First-principles data

When orthorhombic Cu2GeS2Se (space group Imm2, #44) (-0.5% biaxial strain in the (001) plane) is calculated with WC, the calculated band gap is 0.0 eV.